Simulation summary

Within r²SCAN+rVV10, tetragonal CrRh₄ in I4/m, No. 87 (uniaxial strain ∥ [100]: -1%) is found to have a net magnetic moment of 0.35 μB per atom.

Within LDA, Co4AlSi3 in Im-3m is found to have a net magnetic moment of 0.24 μB per atom.

Within LDA, SbCrO3 in R3c is found to have a net magnetic moment of 0.00 μB per atom.

trigonal MoS₂Se₂V in P3m1, No. 156 (at 1 gigapascals) was studied in LDA, where its net magnetic moment equals 0.08 μB per atom.